Computed values

Calculations on Pb2MgSSe2 (No. 71) with MACE-MPA-0 (machine-learned potential) yield an E_f of -0.7 eV per atom.